Simulation summary

formula  space group  system  functional  remark  result
PdAu₂ (112̄0)  R3̄m, no. 166  7.1 Å film  r2SCAN  doubtful  electronic density of states near the Fermi level (within about 0.2 eV) 0.512 states/eV per atom
CoPd₂  C2/m, no. 12  -  HSE03  -  electronic density of states near the Fermi level (within about 0.2 eV) 0.320 states/eV per atom; spin polarization near EF -35.25 %; maximum site-projected spin moment 2.424 μ_B